Simulation summary

Be on Ga's site next to Se on As's site in zinc-blende GaAs (F-43m) (charge 0, C3v symmetry) was studied in RPBE at r²SCAN's lattice, where its average Be–As bond length (3 bonds of the defect Be, 64-site supercell, single k-point) equals 2.261 Å.